{"formula": "clean α-quartz SiO2(0001) with siloxane-bridge termination", "case": "etch step (*O)3SiF + HCl(g) → (*O)2SiClF + *OH (HCl breaking the Si-O back bond; once the site has reacted with 1 HF), 1.44 nm² surface cell", "xc": "transition-state theory on HSE06-D3(BJ)//r2SCAN+rVV10", "remark": "r2SCAN+rVV10 missed its lab check on barriers", "decadic logarithm of the barrier-crossing frequency per vacant site in s⁻¹ from the gas at 1 Torr and 25 °C": -18.1, "decadic logarithm of the barrier-crossing frequency per vacant site in s⁻¹ from the gas at 1 Torr and 250 °C": -9.4, "decadic logarithm of the barrier-crossing frequency per vacant site in s⁻¹ from the gas at 1 Torr and 600 °C": -4.6, "log₁₀ of the surface reaction rate constant k (s⁻¹) from the adsorbed state at 25 °C": -12.8, "log₁₀ of the surface reaction rate constant k (s⁻¹) from the adsorbed state at 250 °C": -2.7}
{"formula": "Ge(111):H with one H per top Ge", "case": "etch step (*Ge)3GeBr + H2O(g) → (*Ge)2GeBr(OH) + *GeH (H2O breaking the Ge-Ge back bond), 1.25 nm² surface cell", "xc": "transition-state theory on HSE06-D3(BJ)//r2SCAN+rVV10", "remark": "r2SCAN+rVV10 missed its lab check on barriers", "common logarithm of the reaction frequency per free site in s⁻¹ at 25 °C, gas supplied at 1 Torr": -34.1, "common logarithm of the reaction frequency per free site in s⁻¹ at 250 °C, gas supplied at 1 Torr": -18.4, "common logarithm of the reaction frequency per free site in s⁻¹ at 600 °C, gas supplied at 1 Torr": -10.0, "log10 k (k in s⁻¹) at 25 °C, starting from the adsorbed state": -28.3, "log10 k (k in s⁻¹) at 250 °C, starting from the adsorbed state": -11.6}